Computed values

DFT-r2SCAN gives inverse perovskite Sm₃InN a real part of the dielectric constant at a wavelength of 633 nm of 5.5 and an imaginary permittivity ε″ at 633 nm of 35. r2SCAN+rVV10 predicts that AuTa₂Se₆ [C2/m, #12] has a real part of the dielectric constant at a wavelength of 633 nm of 12 and an imaginary permittivity ε″ at 633 nm of 7.7. DFT-r2SCAN predicts that CrCo₂Os [Cmcm, #63] has a real part of the dielectric constant at a wavelength of 633 nm of 4.7 and an imaginary permittivity ε″ at 633 nm of 55. DFT-r2SCAN predicts that CaLa₂GeN [P4/mmm, #123] has a real part of the dielectric constant at a wavelength of 633 nm of 8.5 and an imaginary permittivity ε″ at 633 nm of 11.